Q: What does r²SCAN give for BaMnWO$_{6}$ [P312, no. 149] (uniaxial [11$\bar{2}$0] strain of +1%)?
A: The calculated bandgap energy is 2.33 eV.

Q: What does PET-MAD-S 1.6 (machine-learned potential) give for Fr$_{2}$LuAgI$_{6}$ [Fm$\bar{3}$m, no. 225]?
A: The ν$_{H}$ is 0.301, the polycrystalline longitudinal sound velocity is 2.244 km/s, the transverse elastic wave velocity in the polycrystal is 1.198 km/s and the elastic Debye temperature θ$_{D}$ is 113.2 K.

Task: estimate the rSCAN result for Sc2O2Se [P-3m1] (-1% uniaxial strain along [0001]).
Answer: calculated bandgap energy 1.52 eV

Task: estimate the PET-OMat-S (machine-learned potential) result for Si4As7N [R3].
Answer: lowest zone-centre optic mode frequency (negative when imaginary) 79.05 cm^-1

Q: What does r²SCAN+SOC give for tantalum disilicide [Cmcm, no. 63] (at the lattice parameters of ZrSi$_{2}$)?
A: The calculated bandgap energy is 0.00 eV.
Measurements on unstrained TaSi2 (P6222) find a band gap of 0 eV (a metal, no gap).

Task: estimate the MACE-MPA-0 (machine-learned potential) result for RuNi2Zn3 [P4/mmm] (remark: without LO-TO splitting).
Answer: maximum zone-center phonon frequency (no LO-TO splitting) 205 cm^-1

Task: estimate the r²SCAN result for Ca3Zn2Ga [P4/mmm] (+1% biaxial strain in the (100) plane, other dimensions held) (remark: without LO-TO splitting).
Answer: maximum zone-center phonon frequency (no LO-TO splitting) 175 cm^-1

Q: What does PBEsol give for AgZn$_{2}$Ga [R3m, no. 160] (shear strain of +3.38% between the [1$\bar{1}$00] and [11$\bar{2}$0] directions)?
A: The lowest zone-centre optic mode frequency (negative when imaginary) is 53.42 cm^-1.

Q: What does PBEsol give for ordered ZnS$_{0.8}$Se$_{0.2}$ [R3m, no. 160]?
A: The C$_{13}$ is 44.72 GPa, the C$_{33}$ is 138.3 GPa, the C$_{44}$ is 28.88 GPa, the ν$_{H}$ is 0.308, the polycrystalline longitudinal sound velocity is 5.181 km/s and the transverse elastic wave velocity in the polycrystal is 2.731 km/s.

Task: estimate the r²SCAN result for SrPdNi4 [P-6m2].
Answer: mass per unit volume 7.814 g/cc, average distance from each atom to its closest neighbor 2.541 Å, unit-cell edge length a 5.122 Å, unit-cell edge length c 4.010 Å and mean first-shell distance ⟨R⟩ for the Ni site 2.511 Å

Task: estimate the PBEsol result for MgGaP [P4/nmm].
Answer: ΔH$_{f}$ -0.33 eV per atom

Q: What does PBEsol give for RuNi2Ge4 [R-3m]?
A: The C$_{33}$ is 270.1 GPa, the C$_{44}$ is 88.01 GPa, the ν$_{H}$ is 0.338, the polycrystalline longitudinal sound velocity is 5.184 km/s, the transverse elastic wave velocity in the polycrystal is 2.566 km/s and the elastic Debye temperature θ$_{D}$ is 349.4 K.

Q: What does LDA (VWN) give for NiMoO$_{3}$ [R$\bar{3}$, no. 148]?
A: The net magnetization is 0.19 Bohr magnetons per atom.

Task: estimate the r²SCAN result for MgPbSeS [I4$_{1}$md, no. 109].
Answer: hole effective mass (harmonic mean over directions) 0.242 m_e

Task: estimate the r²SCAN result for Re2CoZn [P4mm].
Answer: volume 13.6 Å³/atom

Task: estimate the r²SCAN+D3(BJ) result for ScPd$_{2}$InGa$_{2}$ [P$\bar{3}$m1, no. 164].
Answer: ΔH$_{f}$ -0.67 eV per atom